Computed values

Calculations on orthorhombic Sc₂ZnCdSn₂ (No. 38) with rev-vdW-DF2 (remark: doubtful: it includes the strain energy of another functional's geometry) yield an enthalpy of mixing ΔH_mix from the P63/mmc end members ScZnSn and ScCdSn of 16.45 meV atom⁻¹.